Relaxed structures from a DFT study of the reaction HCOOH* → HCO* + OH* on Ru(0001) precovered with 1.3 cod per nm²

They can include metastable forms and reference structures, such as a clean host or a free molecule. Learned potentials proposed many of the starting structures, and made any amorphous part.

A slab (C16H24Ru100), relaxed in rev-vdW-DF2 with the first 50 atoms held:
140
Lattice="13.5531 0 0 -6.7765 11.7373 0 0 0 25" pbc="T T F"
Ru 0 1.565 6
Ru 2.711 1.565 6
Ru 5.421 1.565 6
Ru 8.132 1.565 6
Ru 10.842 1.565 6
Ru -1.355 3.912 6
Ru 1.355 3.912 6
Ru 4.066 3.912 6
Ru 6.777 3.912 6
Ru 9.487 3.912 6
Ru -2.711 6.26 6
Ru 0 6.26 6
Ru 2.711 6.26 6
Ru 5.421 6.26 6
Ru 8.132 6.26 6
Ru -4.066 8.607 6
Ru -1.355 8.607 6
Ru 1.355 8.607 6
Ru 4.066 8.607 6
Ru 6.776 8.607 6
Ru -5.421 10.955 6
Ru -2.711 10.955 6
Ru 0 10.955 6
Ru 2.711 10.955 6
Ru 5.421 10.955 6
Ru 1.355 0.782 8.138
Ru 4.066 0.782 8.138
Ru 6.777 0.782 8.138
Ru 9.487 0.782 8.138
Ru 12.198 0.782 8.138
Ru 0 3.13 8.138
Ru 2.711 3.13 8.138
Ru 5.421 3.13 8.138
Ru 8.132 3.13 8.138
Ru 10.843 3.13 8.138
Ru -1.355 5.477 8.138
Ru 1.355 5.477 8.138
Ru 4.066 5.477 8.138
Ru 6.777 5.477 8.138
Ru 9.487 5.477 8.138
Ru -2.711 7.825 8.138
Ru 0 7.825 8.138
Ru 2.711 7.825 8.138
Ru 5.421 7.825 8.138
Ru 8.132 7.825 8.138
Ru -4.066 10.172 8.138
Ru -1.355 10.172 8.138
Ru 1.355 10.172 8.138
Ru 4.066 10.172 8.138
Ru 6.777 10.172 8.138
Ru 0 1.561 10.268
Ru 2.723 1.552 10.265
Ru 5.41 1.55 10.283
Ru 8.14 1.568 10.27
Ru 10.845 1.562 10.276
Ru -1.357 3.908 10.27
Ru 1.355 3.915 10.264
Ru 4.071 3.893 10.265
Ru 6.777 3.91 10.269
Ru 9.489 3.911 10.277
Ru -2.715 6.257 10.267
Ru 0.017 6.261 10.282
Ru 2.715 6.284 10.257
Ru 5.426 6.267 10.264
Ru 8.131 6.254 10.267
Ru -4.06 8.598 10.281
Ru -1.354 8.588 10.273
Ru 1.374 8.6 10.262
Ru 4.052 8.589 10.273
Ru 6.783 8.608 10.271
Ru 5.422 10.948 10.266
Ru -5.413 10.954 10.279
Ru -2.707 10.975 10.264
Ru -0.003 10.961 10.266
Ru 2.716 10.952 10.26
Ru 9.502 0.806 12.324
Ru 12.199 0.762 12.332
Ru 2.728 3.13 12.343
Ru 8.146 3.142 12.337
Ru 10.853 3.122 12.336
Ru -0.03 3.159 12.323
Ru 5.456 3.187 12.322
Ru 1.317 5.418 12.321
Ru 6.803 5.448 12.323
Ru -1.352 5.457 12.328
Ru 4.085 5.466 12.335
Ru 9.484 5.48 12.339
Ru -2.712 7.784 12.33
Ru 8.139 7.833 12.332
Ru -4.101 10.117 12.326
Ru -1.388 10.15 12.333
Ru 1.401 10.201 12.336
Ru 4.097 10.233 12.325
Ru 6.784 10.167 12.327
Ru 1.339 0.737 12.376
Ru 6.806 0.797 12.363
Ru -0.014 7.781 12.366
Ru 5.455 7.843 12.372
Ru 4.075 0.766 12.825
Ru 2.719 7.82 12.822
H 1.335 1.091 14.223
H 2.461 3.053 14.163
H 4.282 5.563 14.187
H 0.036 8.123 14.234
H 1.161 10.141 14.164
H -1.209 10.216 14.182
H 6.696 0.487 14.271
C 3.213 2.153 14.318
C 3.529 6.448 14.331
H 5.387 7.533 14.25
C 1.896 9.231 14.314
C -1.938 11.12 14.336
C 5.567 0.633 14.433
C 2.48 0.904 14.379
C 4.25 7.706 14.403
C 1.176 7.976 14.397
H -3.411 9.71 14.94
H 4.674 3.544 14.985
H 2.036 5.067 14.956
H 3.349 10.642 14.96
C 2.487 5.998 15.343
C 2.927 9.691 15.334
C -2.991 10.656 15.33
C 4.228 2.605 15.356
C -4.131 11.664 15.538
C 5.355 1.593 15.599
C 1.368 7.021 15.572
C 4.064 8.685 15.557
H 5.006 9.236 15.704
H -5.076 11.114 15.67
H 6.294 2.138 15.784
H 0.422 6.486 15.751
H 3.711 2.856 16.305
H 2.981 5.733 16.299
H 2.423 9.933 16.291
H -2.509 10.404 16.296
H 2.803 0.51 16.462
H 5.154 0.995 16.505
H 1.567 7.621 16.478
H 3.895 8.101 16.479
